{"formula": "otherwise clean Ge(001)-2×1 with one As atom at the other end of the first atom's dimer", "case": "reaction H* + H* → H2(g) (recombinative desorption) at neighbouring atoms of two dimers in one row (Ge-H and Ge-H), 2.56 nm² cell", "xc": "RPBE//r2SCAN+rVV10", "remark": "not checked against measurements", "energy change of reaction, final state = separated products [eV]": 0.76, "ΔE_rxn (adsorbed products, before desorption) [eV]": 0.79, "product desorption energy [eV]": -0.03}
{"formula": "the reaction Ni(tmeda)Cl2* → Ni(tmeda)Cl* + Cl* on Al/Ni-terminated NiAl(110)", "case": "tmeda: tetramethylethylenediamine", "xc": "rev-vdW-DF2", "remark": "this method puts whole depositions too far uphill", "reaction energy with each species adsorbed separately [eV]": -0.97}
{"formula": "Al(CH3CH(CH2)CH3)2(Me-amd)* → Al(CH3CH(CH2)CH3)2* + Me-amd* on the Al/Sc-terminated Al3Sc(111) surface", "case": "Me-amd: N,N'-dimethylacetamidinate", "xc": "RPBE//rev-vdW-DF2", "remark": "this method puts whole depositions too far uphill", "reaction energy with each species adsorbed separately [eV]": -0.19}
{"formula": "H atom transfer from adsorbed CH3CCH to the Si-terminated CoSi2(111) surface, leaving CH2CCH*", "xc": "RPBE//rev-vdW-DF2", "remark": "not checked against measurements", "reaction energy with each species adsorbed separately [eV]": 0.72}
{"formula": "amorphous InGaZnO4 with 6.9 OH per nm²", "case": "reaction O-H* + O-HfCl3* → (O)2HfCl2* + HCl (later ligand exchange; following O-H* + HfCl4 → O-HfCl3* + HCl; the grafted Hf is bonded to one O and one OH of the surface), 1.16 nm² cell", "xc": "rev-vdW-DF2//r2SCAN+rVV10", "remark": "not checked against measurements; one patch of a glass that a learned potential made", "energy change of reaction, final state = separated products [eV]": 1.39, "ΔE_rxn (separated products, best site found) [eV]": 1.25}
{"formula": "surface reaction cyclo[CH(O)CH2CH2CHCHCH2CH2CH](ads) → cod(ads) + O(ads) on Ir(211)", "case": "cod: 1,5-cyclooctadiene", "xc": "r2SCAN+rVV10//rev-vdW-DF2", "remark": "not checked against measurements", "reaction energy with each species adsorbed separately [eV]": -1.03}
{"formula": "SiH2Cl2* → SiHCl2* + H* on Mo(321)", "xc": "optB88-vdW//rev-vdW-DF2", "remark": "not checked against measurements", "reaction energy with each species adsorbed separately [eV]": -2.59}
{"formula": "amorphous Si3N4 with 4.3 NH2 and 4.3 NH per nm²", "case": "reaction N-H* + HfCl4 → N-HfCl3* + HCl at a full inhibitor layer of hexafluoroacetylacetone (enol) (bound by Hhfac + NH2* → C5HO2F6* + NH3; 1.7 per nm²), less one molecule per cell,, 1.16 nm² cell", "xc": "optB88-vdW//r2SCAN+rVV10", "remark": "not checked against measurements; its edge-sharing tetrahedra may be unusually reactive; one patch of a glass that a learned potential made; the slab has a lower form", "net reaction energy with reactants and products at infinite separation [eV]": -0.19}